Within PET-OMat-S (machine-learned potential), tetragonal AgRuW2 (P4/mmm) is found to have a C44 of 143.5 GPa and a Poisson's ratio (Hill) of 0.316.

Within SevenNet-l3i5 (machine-learned potential), rhombohedral Sn2Cd2MgS5 (R-3m) is found to have a C44 of 25.29 GPa, a Poisson's ratio (Hill) of 0.345, a longitudinal acoustic velocity (polycrystalline average) of 4.429 km/s, a polycrystalline shear wave velocity of 2.156 km/s and a Debye temperature from elastic constants of 257.8 K.

Within MACE-MPA-0 (machine-learned potential), trigonal Pb2ScLiO6 (P-31m) is found to have a C44 of 53.74 GPa, a Poisson's ratio (Hill) of 0.290, a longitudinal acoustic velocity (polycrystalline average) of 5.341 km/s, a polycrystalline shear wave velocity of 2.903 km/s and a Debye temperature from elastic constants of 409.2 K.

rhombohedral MoW2Si5C8 (R3m) was studied in PET-OMAD-S (machine-learned potential), where its C44 equals 60.29 GPa, its Poisson's ratio (Hill) equals 0.318, its longitudinal acoustic velocity (polycrystalline average) equals 7.245 km/s, its polycrystalline shear wave velocity equals 3.741 km/s and its Debye temperature from elastic constants equals 557.4 K.